Calculated properties

rev-vdW-DF2 gives Cd3SO6 in P21/m a mean radius of the first coordination shell around the cadmium site of 2.287 Å.
rev-vdW-DF2 predicts that Cd8S2Se5Te in Pm has a mean radius of the first coordination shell around the cadmium site of 2.789 Å.
GGA-PBE gives Cd4SnSiO8 in P2/m (remark: doubtful: the result may have an error that comes from the set-up or the analysis) a mean radius of the first coordination shell around the cadmium site of 2.330 Å.